Cs3TaSe4 (cesium tantalum selenide) (I-42m) | rSCAN | enthalpy of formation -1.24 eV/atom
MgSnPSb (I212121) | GGA-PBEsol | enthalpy of formation -0.16 eV/atom